Al3P2As (space group I-4m2) / HLE16 (remark: doubtful) / mean electron mass 0.44 electron masses
Al5P2AsSb2 (space group R3m) / HISS+SOC / mean electron mass 0.33 electron masses